Computed values

r²SCAN predicts that the Mn2Ti(21-30) surface in P6_3/mmc has a surface energy of 2.25 J/m².
rev-vdW-DF2 predicts that PF5 in P6_3/mmc has a density of 2.55 g/cm³ and an energy above competing phases of -810 meV/atom.
r2SCAN+rVV10 predicts that the (010) surface of SnPO3F in P21/c has an ionization energy of 6.72 eV.
HSE06 predicts that pekovite (SrSi2B2O8) has a calculated band gap of 7.46 eV.
PBEsol+DMFT at 600 K with a fixed double counting predicts that Fe5Ga2Si in I4/mmm has a magnetic ions' share of the states at the poorer edge of the gap by DMFT, taken as 0 if there is no gap or a wide band sets it of 0.00 % and a mean lasting moment of the Fe atoms by DMFT of 1.52 μB.
diffusion Monte Carlo on cohesion (with LDA's fixed nodes) predicts that dmitryivanovite (Al2CaO4) has a cohesive energy by diffusion Monte Carlo of 6.22 eV per atom.
PBEsol+DMFT at 600 K predicts that TiMnO3-II has a magnetic ions' share of the states at the poorer edge of the gap by DMFT, taken as 0 if there is no gap or a wide band sets it of 4 %.
r2SCAN+rVV10 predicts that the SbF3(010) surface in Ama2 has a surface energy of 0.28 J/m².
r²SCAN gives ZrTa3C4 in I4/mmm a volume of 11.5 Å³ per atom.
r²SCAN predicts that the (110) surface of PdAl2 in Fm-3m has a surface energy of 1.39 J/m².
r²SCAN gives Fe5Si2B in I4/mcm a magnetic moment of 0.00 μB per atom.
r²SCAN predicts that AlTa3C2 in P6_3/mmc has a magnetic moment of 0.00 μB per atom.